When pseudomorphic Os/V(100) (1 monolayer) is calculated with r2SCAN+rVV10 (remark: the slab's magnetism may be an artefact), the work function is 4.36 eV, the shortest distance from the first layer to substrate V is 2.46 Å, the Bader charge per atom of the first layer is -0.94 e, the magnitude of the top layer's Hirshfeld spin moment per atom is 0.00 μB and the top layer's d-band centre relative to the Fermi level is -1.34 eV.
We ran RPBE on rescaled r2SCAN geometries on a freestanding [10-10]-oriented nanowire, 1.15 nm in diameter, of hexagonal Ru (P6_3/mmc) (36 atoms per repeat) (remark: this method missed its lab check on elements' work functions) and found that its work function is 4.28 eV.
When isolated V atom on a suspended pristine 1H-NbS2 monolayer (where it lands, in a periodic sheet of 48 atoms) is calculated with rev-vdW-DF2, the work function (on the atom's side) is 5.60 eV.
When a freestanding [010]-oriented nanowire, 0.6 nm in diameter, of orthorhombic NiSi (Pnma) (8 atoms per repeat, as Ni4Si4) is calculated with RPBE on rescaled r2SCAN geometries (remark: this method missed its lab check on elements' work functions), the work function is 4.41 eV.
We ran RPBE//r2SCAN+rVV10 on initially unpassivated gold (100) surface with bromine adsorbed to an areal density of 17.8 atoms/nm² (1.34 nm² cell) (remark: a rebuilt layer, which a real surface needn't reach; r2SCAN+rVV10 missed its lab check on level shifts) and found that its work function is 6.00 eV and its change in work function from the unmodified surface is 1.15 eV.
When an adlayer of C2H5 on Al/Ir-terminated IrAl(110) (1.02 nm² cell) is calculated with rev-vdW-DF2, the work function (6.8 per nm²) is 4.20 eV, the mean Bader charge per adsorbate (6.8 per nm²) is -0.24 e, the work function (7.8 per nm²) is 4.36 eV, the mean Bader charge per adsorbate (7.8 per nm²) is -0.23 e, the work function (8.8 per nm²) is 4.10 eV and the mean Bader charge per adsorbate (8.8 per nm²) is -0.25 e.
We ran r2SCAN+rVV10 on pseudomorphic Ta/Al(100) (1 monolayer) and found that its work function is 5.41 eV, its shortest distance from the first layer to substrate Al is 2.79 Å, its magnitude of the top layer's Hirshfeld spin moment per atom is 0.00 μB and its top layer's d-band centre relative to the Fermi level is 0.80 eV.
When a free-standing (111) nanofilm (thickness 1.12 nm) of cubic AlRu (Pm-3m) (13 atomic layers, both faces Al-terminated, with 6.5 H atoms/nm² adsorbed in an ordered layer on the top face) is calculated with DFT (r2SCAN) (remark: this method missed its lab check on elements' work functions), the work function (mean of the top and bottom faces) is 4.58 eV.
When pseudomorphic Zn on Al(110) (3 monolayers) is calculated with r2SCAN+rVV10 (remark: two layers have merged into one denser, buckled layer), the work function is 4.31 eV, the shortest distance from the first layer to substrate Al is 2.65 Å and the magnitude of the top layer's Hirshfeld spin moment per atom is 0.00 μB.
We ran rev-vdW-DF2 on an adlayer of SiH on Ni-terminated δ-Ni2Si(100) (axes b < a < c) (1.05 nm² cell) (remark: the surface itself rearranges; at best metastable in rev-vdW-DF2) and found that its work function (17.2 per nm²) is 4.50 eV and its mean Bader charge per adsorbate (17.2 per nm²) is 0.20 e.
We ran DFT (r2SCAN) on a freestanding [111]-oriented nanowire, 1.58 nm in diameter, of cubic Al (Fm-3m) (85 atoms per repeat) (remark: this method missed its lab check on elements' work functions) and found that its work function is 4.03 eV.
When an overlayer of CH3 on the Mo/N-terminated (001) surface of β-Mo2N (1.08 nm² cell) is calculated with rev-vdW-DF2, the work function (9.3 per nm²) is 4.84 eV, the mean Bader charge per adsorbate (9.3 per nm²) is -0.37 e, the work function (11.1 per nm²) is 4.91 eV and the mean Bader charge per adsorbate (11.1 per nm²) is -0.34 e.
We ran rev-vdW-DF2 on an overlayer of CH on the Si-terminated hexagonal MoSi2(10-11) surface (1.07 nm² cell) and found that its work function (0.9 per nm²) is 4.93 eV, its mean Bader charge per adsorbate (0.9 per nm²) is -1.75 e, its work function (3.7 per nm²) is 4.49 eV, its mean Bader charge per adsorbate (3.7 per nm²) is -1.71 e, its work function (5.6 per nm²) is 4.37 eV and its mean Bader charge per adsorbate (5.6 per nm²) is -1.71 e.
When a free-standing (111) nanofilm (thickness 0.47 nm) of cubic Ag (Fm-3m) (2 atomic layers) is calculated with RPBE on rescaled r2SCAN geometries (remark: this method missed its lab check on elements' work functions), the work function is 4.40 eV.
When a free-standing 0.86 nm diameter [111] nanowire of W (Im-3m) (10 atoms per repeat) is calculated with PBEsol on rescaled r2SCAN geometries (remark: this method missed its lab check on elements' work functions), the work function is 4.34 eV.
We ran r2SCAN+rVV10 on pseudomorphic Pd/Pt(110) (1 monolayer) (remark: the slab's magnetism may be an artefact) and found that its work function is 4.87 eV, its shortest distance from the first layer to substrate Pt is 2.69 Å, its Bader charge per atom of the first layer is 0.08 e, its magnitude of the top layer's Hirshfeld spin moment per atom is 0.11 μB and its top layer's d-band centre relative to the Fermi level is -1.91 eV.